DFT results

LDA gives CuNi3Al4 (space group Im-3m) (remark: doubtful: it includes the strain energy of another functional's geometry) an energy of mixing ΔE_mix (reference states: NiAl and CuAl, both in space group Pm-3m) of -22.89 meV per atom.